{"formula": "orthorhombic strontium calcium tungsten nitride SrCa2WN4", "sg": "Pbca, no. 61", "xc": "DFT (r2SCAN)", "energy spacing of the two uppermost valence bands [eV]": 0.00}